First-principles data

| Formula | Symmetry | Functional | Result |
|---|---|---|---|
| C14H14MnN2O5S2 | C2/c | r2SCAN+rVV10 | site moments (Mn) 4.26 μB |
| PuOs2 | P63/mmc | r²SCAN | site moments (Pu) 4.65 μB |